Calculated properties

[AM05] Cs₃CdCl₅ in I4/mcm, no. 140, neutral Cl-site vacancy (V_Cl) (6-fold site), 36-atom cell: net spin moment of the cell = 1 μB, largest spin moment on one atom = 0.582 μB
[r2SCAN meta-GGA] LiLa2FeO6 in R-3, Se substituting for Fe, 1 in 4 (remark: not the ground state): net spin moment of the cell = 8 μB, largest spin moment on one atom = 2.221 μB
[r²SCAN+D3(BJ)] HfZr₂PtSe₈ in P2/m, no. 10, As substituting for Se (As_Se) (next to 2 Pt and 1 Zr), 1 in 16: net spin moment of the cell = 0.926 μB, largest spin moment on one atom = 0.245 μB
[r2SCAN meta-GGA] palmierite-type Ba3Nb2O8 in R-3m, Hf substituting for Ba (4-fold site), 1 in 6: net spin moment of the cell = 2 μB
[r2SCAN meta-GGA] Sc2IrBiO8 in Cmmm, neutral F interstitial, 24-atom cell (remark: not the ground state): net spin moment of the cell = 3 μB, largest spin moment on one atom = 0.704 μB
[TM] magnesium germanium arsenide (MgGeAs₂) in I-42d, no. 122, Cl substituting for As (Cl_As), 1 in 16: net spin moment of the cell = 2 μB, largest spin moment on one atom = 0.242 μB
[DFT (PBEsol)] orthorhombic magnesium silicon nitride in Pna2₁, no. 33, Be substituting for Si (Be_Si), 1 in 8: net spin moment of the cell = 1.999 μB, largest spin moment on one atom = 0.353 μB
[r²SCAN+D3(BJ)] sodalite-type tetracalcium trialuminate, Rh substituting for Al (Rh_Al), 1 in 12: net spin moment of the cell = 2 μB, largest spin moment on one atom = 1.158 μB
[r²SCAN+SOC] MgS in P42/mnm, As substituting for S, 1 in 16: net spin moment of the cell = 0.996 μB, largest spin moment on one atom = 0.348 μB, largest orbital moment on one atom, in size = 0.027 μB
[DFT (PBEsol)] ordered Mg₀.₅Zn₀.₅O in P-42₁m, no. 113, neutral Zn-site vacancy (V_Zn) (site 1 of 2), 32-atom cell (remark: doubtful: the cell isn't fully relaxed): net spin moment of the cell = 0.000 μB, largest spin moment on one atom = 0.428 μB
[DFT (PBEsol)] Mg₃Zn₅S₅Se₃ in P3m1, no. 156, As substituting for Se (As_Se) (site 3 of 3), 1 in 12 (remark: doubtful: the moment doesn't fit the electron count, so bands are partly filled on this k-mesh): net spin moment of the cell = 0.556 μB, largest spin moment on one atom = 0.140 μB
[r²SCAN+rVV10] Mn₂AlSi in P4/mmm, no. 123, neutral Mn-site vacancy (V_Mn), 32-atom cell (remark: doubtful: the cells may be in different spin or electronic states, so their differences needn't come from the stated change): net spin moment of the cell = 23.51 μB, largest spin moment on one atom = 2.881 μB